Relaxed structures from a DFT study of the Ga vacancy at the Ga core of the Lomer edge dislocation in GaAs (F-43m)

They can include metastable forms and reference structures, such as a clean host or a free molecule. Learned potentials proposed many of the starting structures, and made any amorphous part.

The defect in the dipole's cell (As280Ga279, net moment 1 μB), relaxed in r2SCAN:
559
Lattice="19.9079 -20.1493 -2.0116 19.9108 20.1493 1.9971 0 0 16.0337" pbc="T T T"
Ga 19.948 -18.001 -0.006
As 22.042 -16.562 -0.008
As 18.072 -16.509 -0.007
Ga 24.429 -12.28 -0.009
Ga 20.436 -12.243 -0.009
Ga 16.544 -12.136 -0.006
Ga 12.633 -11.973 -0.006
As 26.51 -10.883 -0.01
As 22.452 -10.81 -0.01
As 10.618 -10.666 -0.007
As 14.638 -10.672 -0.007
As 18.529 -10.747 -0.011
Ga 12.603 -6.657 -0.007
Ga 8.67 -6.638 -0.022
Ga 16.489 -6.545 -0.017
Ga 20.37 -6.476 -0.007
Ga 24.378 -6.467 -0.01
Ga 28.469 -6.381 -0.011
Ga 32.583 -6.384 -0.012
As 10.646 -5.303 -0.043
As 6.73 -5.229 0.01
As 14.497 -5.199 -0.02
As 18.361 -5.039 -0.006
As 22.32 -5.027 -0.009
As 26.359 -4.976 -0.011
As 34.694 -4.98 -0.012
As 30.527 -4.858 -0.012
Ga 11.907 -1.308 -0.036
Ga 5.557 -0.816 0.008
Ga 15.69 -0.832 -0.013
Ga 1.539 -0.741 0.001
Ga 19.696 -0.745 -0.009
Ga 23.731 -0.699 -0.009
Ga 37.322 -0.699 -0.013
Ga 27.822 -0.621 -0.01
Ga 33.233 -0.621 -0.012
Ga 9.473 -1.163 0.052
As 19.553 -19.403 1.997
Ga 18.289 -15.091 1.997
Ga 22.254 -15.136 1.996
As 20.325 -13.667 1.996
As 24.343 -13.734 1.995
As 16.475 -13.513 1.999
Ga 18.526 -9.353 1.993
Ga 22.454 -9.365 1.995
Ga 26.499 -9.393 1.994
Ga 10.62 -9.323 1.998
Ga 14.627 -9.322 1.995
As 8.622 -7.991 1.986
As 12.623 -8.005 1.995
As 16.576 -7.922 1.989
As 20.472 -7.9 1.996
As 24.465 -7.928 1.994
As 28.514 -7.879 1.993
Ga 10.628 -4.024 1.999
Ga 6.854 -3.851 2.005
Ga 14.396 -3.871 2.002
Ga 18.166 -3.628 1.997
Ga 22.134 -3.596 1.995
Ga 26.224 -3.52 1.994
Ga 34.83 -3.523 1.992
Ga 30.527 -3.363 1.993
As 8.803 -2.504 1.999
As 12.453 -2.518 2.016
As 5.122 -2.211 2.006
As 16.119 -2.219 1.997
As 20.054 -2.149 1.996
As 24.063 -2.118 1.995
As 36.992 -2.119 1.991
As 28.227 -2.024 1.994
As 32.829 -2.025 1.992
Ga 8.187 1.923 2.01
Ga 13.059 1.901 1.997
Ga 4.053 2.104 2.006
Ga 17.187 2.09 1.995
Ga 21.198 2.145 1.996
Ga 25.133 2.206 1.996
Ga 35.923 2.208 1.991
Ga 28.795 2.684 1.994
Ga 32.261 2.683 1.993
As 10.615 3.103 2.001
As 6.239 3.472 2.003
As 14.998 3.459 2
As 19.102 3.58 1.997
As 23.073 3.639 1.997
As 26.772 3.935 1.995
As 34.282 3.936 1.993
As 30.528 4.281 1.994
Ga 8.598 7.718 2.001
Ga 12.633 7.705 1.996
Ga 16.705 7.846 1.99
Ga 20.703 7.894 1.994
Ga 24.602 8.011 1.994
Ga 28.516 8.176 1.992
As 10.618 9.236 1.999
As 14.629 9.254 1.996
As 18.684 9.323 1.994
As 22.611 9.394 1.995
As 26.509 9.477 1.993
Ga 24.643 13.581 1.998
Ga 16.763 13.673 1.999
Ga 20.771 13.667 1.998
As 18.823 15.118 1.998
As 22.786 15.108 1.999
Ga 19.948 -18.001 4.001
As 22.041 -16.562 4
As 18.072 -16.509 4.001
Ga 24.43 -12.281 3.999
Ga 20.435 -12.242 4
Ga 16.542 -12.133 4.003
Ga 12.632 -11.969 4.004
As 26.51 -10.883 3.998
As 22.452 -10.811 3.999
As 10.616 -10.663 4.005
As 14.636 -10.666 4.003
As 18.527 -10.744 4.002
Ga 8.641 -6.67 4.006
Ga 12.603 -6.67 4.004
Ga 16.506 -6.567 4.003
Ga 20.372 -6.476 4
Ga 24.38 -6.468 3.999
Ga 28.47 -6.381 3.997
Ga 32.583 -6.384 3.997
As 10.619 -5.358 4.005
As 6.734 -5.218 4.006
As 14.515 -5.23 4.004
As 18.362 -5.039 4.001
As 22.322 -5.027 4
As 26.36 -4.977 3.998
As 34.695 -4.98 3.996
As 30.528 -4.858 3.997
Ga 9.409 -1.233 4.005
Ga 11.842 -1.231 4.004
Ga 5.556 -0.813 4.007
Ga 15.689 -0.832 4.001
Ga 1.539 -0.741 4.008
Ga 19.698 -0.745 4.001
Ga 23.732 -0.699 3.999
Ga 37.322 -0.698 3.995
Ga 27.823 -0.621 3.998
Ga 33.233 -0.621 3.996
As 7.753 0.531 4.006
As 13.493 0.528 4.001
As 3.676 0.698 4.008
As 17.561 0.69 4.001
As 21.592 0.744 4
As 25.627 0.818 4
As 35.43 0.819 3.995
As 29.284 1.345 3.998
As 31.771 1.345 3.997
Ga 10.614 4.63 4.004
Ga 6.4 4.916 4.006
Ga 14.834 4.905 4.002
Ga 18.889 5.002 4.001
Ga 22.858 5.056 4.002
Ga 26.684 5.31 3.998
Ga 34.372 5.311 3.996
Ga 30.529 5.582 3.998
As 8.581 6.214 4.005
As 12.652 6.205 4.003
As 16.798 6.404 4.002
As 20.817 6.474 4.001
As 24.671 6.638 4.001
As 28.519 6.843 3.998
As 32.537 6.844 3.997
Ga 10.618 10.741 4.004
Ga 14.642 10.743 4.003
Ga 18.683 10.767 4.002
Ga 22.613 10.786 4.001
Ga 26.531 10.833 3.991
As 16.677 12.211 4.003
As 20.668 12.241 4.002
As 24.566 12.216 4.002
As 12.632 12.267 4.004
Ga 22.982 16.524 4.002
Ga 19.011 16.551 4.002
As 21.093 18.001 4.001
As 19.554 -19.403 6.005
Ga 18.289 -15.091 6.005
Ga 22.253 -15.136 6.004
As 20.324 -13.667 6.005
As 24.343 -13.735 6.003
As 16.475 -13.513 6.006
Ga 18.526 -9.353 6.01
Ga 22.454 -9.366 6.004
Ga 26.499 -9.393 6.002
Ga 10.62 -9.323 6.011
Ga 14.627 -9.322 6.011
As 8.623 -7.99 6.026
As 12.623 -8.004 6.013
As 16.576 -7.922 6.017
As 20.472 -7.9 6.005
As 24.465 -7.928 6.003
As 28.513 -7.879 6.002
Ga 10.628 -4.024 6.011
Ga 6.854 -3.851 6.006
Ga 14.396 -3.871 6.006
Ga 18.166 -3.627 6.004
Ga 22.134 -3.596 6.004
Ga 26.224 -3.52 6.002
Ga 34.83 -3.523 6
Ga 30.527 -3.363 6.001
As 8.803 -2.504 6.011
As 12.454 -2.518 5.993
As 5.121 -2.211 6.008
As 16.119 -2.219 6.006
As 20.054 -2.149 6.005
As 24.063 -2.118 6.004
As 36.992 -2.119 5.999
As 28.227 -2.024 6.002
As 32.829 -2.025 6
Ga 8.187 1.923 6.001
Ga 13.059 1.902 6.005
Ga 4.053 2.104 6.01
Ga 17.187 2.09 6.006
Ga 21.197 2.144 6.005
Ga 25.134 2.207 6.004
Ga 35.923 2.209 5.999
Ga 28.795 2.684 6.002
Ga 32.261 2.683 6.001
As 10.615 3.103 6.007
As 6.238 3.472 6.009
As 14.998 3.459 6.005
As 19.102 3.58 6.005
As 23.073 3.638 6.005
As 26.773 3.936 6.003
As 34.282 3.936 6
As 30.528 4.281 6.001
Ga 8.598 7.718 6.009
Ga 12.633 7.705 6.011
Ga 16.705 7.846 6.015
Ga 20.704 7.894 6.007
Ga 24.609 8.021 6.004
Ga 28.515 8.178 6.003
As 10.618 9.236 6.01
As 14.63 9.254 6.01
As 18.685 9.323 6.011
As 22.612 9.394 6.005
As 26.517 9.492 6.004
Ga 24.65 13.591 6.004
Ga 16.764 13.673 6.007
Ga 20.773 13.668 6.005
As 18.823 15.118 6.006
As 22.786 15.11 6.005
Ga 19.948 -18.001 8.008
As 22.043 -16.562 8.008
As 18.072 -16.509 8.009
Ga 24.43 -12.282 8.008
Ga 20.436 -12.244 8.011
Ga 16.544 -12.136 8.011
Ga 12.633 -11.973 8.013
As 26.51 -10.884 8.007
As 22.452 -10.811 8.008
As 10.618 -10.666 8.016
As 14.638 -10.672 8.013
As 18.529 -10.747 8.015
Ga 12.603 -6.656 8.015
Ga 8.671 -6.637 8.034
Ga 16.489 -6.545 8.022
Ga 20.37 -6.476 8.008
Ga 24.378 -6.467 8.007
Ga 28.469 -6.38 8.006
Ga 32.582 -6.383 8.005
As 6.731 -5.228 8.002
As 14.497 -5.198 8.028
As 18.362 -5.039 8.008
As 22.32 -5.027 8.009
As 26.359 -4.976 8.007
As 34.694 -4.979 8.004
As 30.527 -4.857 8.006
Ga 11.907 -1.307 8.044
Ga 9.473 -1.162 7.958
Ga 5.557 -0.816 8.006
Ga 15.69 -0.832 8.015
Ga 1.539 -0.741 8.014
Ga 19.696 -0.745 8.01
Ga 23.731 -0.699 8.008
Ga 37.322 -0.699 8.003
Ga 27.822 -0.621 8.007
Ga 33.233 -0.621 8.004
As 7.753 0.535 8.004
As 13.496 0.516 7.994
As 3.678 0.697 8.014
As 17.563 0.689 8.008
As 21.591 0.743 8.009
As 25.627 0.817 8.008
As 35.43 0.819 8.003
As 29.284 1.345 8.006
As 31.771 1.345 8.005
Ga 10.609 4.624 8.015
Ga 6.4 4.916 8.012
Ga 14.815 4.866 8.03
Ga 18.882 4.996 8.014
Ga 22.855 5.055 8.009
Ga 26.682 5.309 8.007
Ga 34.372 5.311 8.004
Ga 30.528 5.582 8.005
As 8.579 6.213 8.013
As 12.648 6.196 8.016
As 16.782 6.384 8.021
As 20.811 6.47 8.012
As 24.669 6.637 8.006
As 28.518 6.842 8.007
As 32.536 6.844 8.004
Ga 10.617 10.741 8.014
Ga 14.641 10.745 8.014
Ga 18.687 10.773 8.012
Ga 22.615 10.788 8.009
Ga 26.532 10.834 8.015
As 16.677 12.212 8.012
As 20.67 12.244 8.01
As 24.568 12.217 8.006
As 12.632 12.268 8.013
Ga 22.982 16.525 8.008
Ga 19.011 16.551 8.01
As 21.093 18.001 8.009
As 10.648 -5.3 8.055
As 8.814 -2.552 9.917
As 19.55 -19.401 10.014
Ga 18.29 -15.092 10.014
Ga 22.255 -15.138 10.013
As 20.326 -13.67 10.014
As 24.344 -13.737 10.012
As 16.475 -13.515 10.016
Ga 22.453 -9.364 10.012
Ga 26.498 -9.393 10.011
Ga 10.626 -9.322 10.021
Ga 14.628 -9.323 10.015
Ga 18.523 -9.347 10.018
As 8.617 -8.004 10.02
As 12.629 -8.003 10.018
As 16.572 -7.915 10.024
As 20.471 -7.897 10.014
As 24.463 -7.928 10.011
As 28.512 -7.878 10.01
Ga 6.826 -3.883 10.008
Ga 14.296 -3.781 10.003
Ga 18.158 -3.63 10.01
Ga 22.128 -3.594 10.013
Ga 26.221 -3.52 10.011
Ga 34.83 -3.523 10.009
Ga 30.526 -3.363 10.01
As 5.121 -2.213 10.011
As 16.117 -2.23 10.011
As 20.047 -2.151 10.014
As 24.06 -2.118 10.012
As 36.992 -2.119 10.007
As 28.225 -2.024 10.011
As 32.829 -2.024 10.009
Ga 8.217 1.948 9.973
Ga 4.057 2.107 10.012
Ga 17.173 2.077 10.021
Ga 21.191 2.142 10.014
Ga 25.13 2.206 10.013
Ga 35.923 2.208 10.007
Ga 28.793 2.684 10.01
Ga 32.26 2.683 10.009
As 10.613 3.092 10.014
As 14.964 3.4 10.038
As 6.244 3.471 10.017
As 19.091 3.57 10.017
As 23.068 3.637 10.013
As 26.77 3.934 10.011
As 34.282 3.935 10.008
As 30.527 4.281 10.009
Ga 8.597 7.718 10.016
Ga 12.63 7.701 10.02
Ga 16.705 7.847 10.018
Ga 20.703 7.894 10.014
Ga 24.602 8.012 10.012
Ga 28.516 8.176 10.012
As 10.617 9.236 10.018
As 14.627 9.252 10.017
As 18.684 9.325 10.016
As 22.611 9.394 10.013
As 26.509 9.478 10.013
Ga 24.644 13.582 10.01
Ga 16.764 13.674 10.016
Ga 20.773 13.669 10.014
As 18.823 15.118 10.014
As 22.787 15.109 10.011
Ga 10.742 -3.949 10.085
Ga 13.05 1.762 10.077
As 12.446 -2.293 10.196
Ga 19.949 -18.001 12.019
As 22.043 -16.563 12.018
As 18.072 -16.509 12.018
Ga 24.43 -12.282 12.016
Ga 20.436 -12.244 12.017
Ga 16.543 -12.135 12.019
Ga 12.634 -11.973 12.02
As 26.509 -10.884 12.015
As 22.452 -10.811 12.016
As 10.618 -10.669 12.021
As 14.638 -10.67 12.02
As 18.529 -10.747 12.019
Ga 8.648 -6.663 12.022
Ga 12.633 -6.653 12.02
Ga 16.47 -6.526 12.019
Ga 20.365 -6.473 12.017
Ga 24.376 -6.467 12.015
Ga 28.468 -6.38 12.014
Ga 32.582 -6.383 12.013
As 10.636 -5.353 12.023
As 6.731 -5.224 12.023
As 14.493 -5.156 12.021
As 18.357 -5.036 12.018
As 22.318 -5.026 12.017
As 26.358 -4.976 12.015
As 34.694 -4.979 12.013
As 30.526 -4.857 12.014
Ga 8.812 -1.478 12.023
Ga 15.624 -0.863 12.018
Ga 5.499 -0.826 12.024
Ga 1.528 -0.746 12.025
Ga 19.671 -0.747 12.017
Ga 23.722 -0.699 12.016
Ga 37.32 -0.699 12.011
Ga 27.819 -0.621 12.015
Ga 33.232 -0.621 12.013
As 13.284 0.194 12.015
As 7.723 0.618 12.023
As 3.658 0.712 12.024
As 17.513 0.664 12.018
As 21.573 0.739 12.016
As 25.62 0.816 12.016
As 35.428 0.819 12.011
As 29.282 1.345 12.014
As 31.769 1.345 12.013
Ga 10.595 4.616 12.021
Ga 6.403 4.915 12.023
Ga 14.823 4.871 12.019
Ga 18.882 4.997 12.018
Ga 22.853 5.053 12.017
Ga 26.681 5.308 12.015
Ga 34.373 5.309 12.013
Ga 30.528 5.58 12.014
As 8.578 6.215 12.022
As 12.645 6.189 12.02
As 16.784 6.388 12.019
As 20.811 6.47 12.018
As 24.667 6.633 12.016
As 28.518 6.84 12.015
As 32.537 6.841 12.013
Ga 10.616 10.741 12.021
Ga 14.64 10.745 12.02
Ga 18.685 10.772 12.019
Ga 22.613 10.787 12.017
Ga 26.525 10.825 12.016
As 16.677 12.212 12.02
As 20.669 12.244 12.018
As 24.566 12.217 12.016
As 12.631 12.268 12.021
Ga 19.01 16.55 12.018
Ga 22.977 16.519 12.016
As 21.093 18.001 12.016
As 12.445 -2.295 13.846
As 19.554 -19.403 14.023
Ga 18.289 -15.092 14.022
Ga 22.254 -15.137 14.022
As 20.326 -13.669 14.021
As 24.343 -13.735 14.02
As 16.475 -13.515 14.023
Ga 22.453 -9.364 14.02
Ga 26.498 -9.393 14.019
Ga 10.626 -9.322 14.022
Ga 14.629 -9.323 14.024
Ga 18.523 -9.348 14.019
As 8.617 -8.004 14.025
As 12.629 -8.003 14.023
As 16.572 -7.916 14.015
As 20.471 -7.897 14.021
As 24.464 -7.928 14.019
As 28.513 -7.879 14.018
Ga 10.743 -3.95 13.963
Ga 6.826 -3.884 14.038
Ga 14.295 -3.782 14.039
Ga 18.157 -3.63 14.025
Ga 22.128 -3.594 14.02
Ga 26.221 -3.52 14.019
Ga 34.83 -3.523 14.017
Ga 30.526 -3.363 14.018
As 5.121 -2.214 14.036
As 16.116 -2.23 14.025
As 20.047 -2.15 14.021
As 24.059 -2.118 14.02
As 36.992 -2.119 14.016
As 28.225 -2.024 14.019
As 32.829 -2.025 14.017
Ga 13.049 1.759 13.957
Ga 4.058 2.106 14.037
Ga 17.173 2.076 14.014
Ga 21.19 2.141 14.02
Ga 25.13 2.205 14.021
Ga 35.923 2.208 14.016
Ga 28.793 2.683 14.019
Ga 32.26 2.682 14.018
As 10.612 3.091 14.027
As 14.963 3.399 13.999
As 6.244 3.471 14.029
As 19.091 3.57 14.019
As 23.067 3.635 14.021
As 26.77 3.934 14.019
As 34.282 3.934 14.017
As 30.527 4.28 14.018
Ga 8.597 7.718 14.027
Ga 12.629 7.701 14.02
Ga 16.705 7.847 14.02
Ga 20.702 7.894 14.021
Ga 24.602 8.012 14.02
Ga 28.515 8.175 14.019
As 10.617 9.236 14.025
As 14.627 9.252 14.023
As 18.684 9.324 14.022
As 22.61 9.393 14.02
As 26.509 9.478 14.02
Ga 24.642 13.584 14.02
Ga 16.763 13.674 14.024
Ga 20.771 13.668 14.022
As 18.823 15.118 14.023
As 22.785 15.11 14.021
As 8.814 -2.554 14.128
Ga 8.217 1.948 14.074
As 7.753 0.535 16.042
As 13.496 0.515 16.042
As 3.678 0.697 16.035
As 17.563 0.689 16.027
As 21.591 0.744 16.025
As 25.626 0.818 16.025
As 35.43 0.819 16.02
As 29.284 1.345 16.023
As 31.771 1.345 16.022
Ga 10.609 4.624 16.027
Ga 6.4 4.917 16.034
Ga 14.815 4.865 16.008
Ga 18.882 4.996 16.022
Ga 22.853 5.052 16.024
Ga 26.682 5.308 16.023
Ga 34.372 5.309 16.021
Ga 30.528 5.58 16.022
As 8.579 6.213 16.031
As 12.648 6.196 16.024
As 16.781 6.383 16.016
As 20.81 6.469 16.024
As 24.667 6.633 16.024
As 28.518 6.84 16.023
As 32.537 6.841 16.021
Ga 10.617 10.742 16.029
Ga 14.64 10.745 16.026
Ga 18.685 10.772 16.026
Ga 22.613 10.787 16.024
Ga 26.525 10.825 16.024
As 16.677 12.212 16.027
As 20.669 12.244 16.026
As 24.566 12.217 16.025
As 12.631 12.268 16.028
Ga 19.01 16.549 16.028
Ga 22.977 16.519 16.028
As 21.093 18.001 16.028
